First-principles data

amorphous Ga2O3, O atom (bonded to 3 Ga; 3.26 Å from the defect) at an O vacancy holding one H (charge +1; as H on metal; the missing O was bonded to 3 Ga; nearest metals Ga at 1.9 Å, Ga at 2.2 Å, Ga at 2.3 Å, Ga at 3.3 Å and Ga at 3.7 Å) / r2SCAN meta-GGA (remark: not checked against measurements; a learned potential made the glass; without the cell's charged background, about 0.2 eV higher per unit of positive charge; with the core hole its sign may differ) / initial-state O 1s binding energy relative to the average for oxygen in the defect-free film: 0.08 eV / change in the atom's initial-state O 1s binding energy on introducing the defect: -0.13 eV
CoSi (P213), Co vacancy / r2SCAN meta-GGA / Ω_rel (supercell size: 216 sites): -2.6 Å^3 / distance from the vacancy to the nearest Si atom: 2.19 Å
α-quartz silicon(IV) oxide, Mg_Si-F_O associate, charge 0, spin 1/2, about C1 symmetry, nucleus: O with 2 Si at 1.60 to 1.63 Å, 2.54 Å from the atom with the most spin / r2SCAN on HSE06 geometries (remark: HSE06, which gave the structure, may spread the hole too far) / oxygen-17 quadrupole coupling constant (QCC): -4.88 MHz / spin density integrated over the atom's Voronoi cell: 0.052 electrons
clean silicon (001) 2×1 surface under an equibiaxial in-plane strain of −1.5%, reaction Al (second layer) + Si (top layer) → Al (top layer) + Si (second layer) (direct exchange between the top two layers; the two bonded atoms swap places directly, with no adatom or vacancy to help), 2.29 nm² cell / rev-vdW-DF2//r2SCAN+rVV10 (remark: not checked against measurements; the reference surface relaxed to a lower form) / E_a: 1.09 eV / activation energy of the reverse reaction: 1.48 eV